When the (100) surface of ScHfAg in Pnma (9.5 Å film) is calculated with HSE06, the vacuum work function is 3.52 eV. We ran LDA on orthorhombic HMnOCl in Cmc21, #36 and found that its max. atomic spin moment m_s is 4.781 μ_B. When Li replacing Zn (4-fold site) in tetragonal Ba2MgZn3Si4 in P-4m2, #115 (substitution level 1/12) is calculated with r2SCAN+SOC (remark: doubtful: it includes the strain energy of another functional's geometry), the ΔE_sub is 0.19 eV. We ran PBEsol on tetragonal MnFe2PtNi2 in P4mm, #99 (remark: not the ground state) and found that its mean atomic volume is 12.0 Å3/atom.